First-principles data

With rVV10, we obtain for a free-standing 2D crystal of MoSSe (Pnnm) (1-layer slab) an EA of 4.20 eV.

With r2SCAN, we obtain for a (110) film of Cs2TlVF6 (about 13 Å thick, with Cl for the outermost F) an EA of 4.37 eV.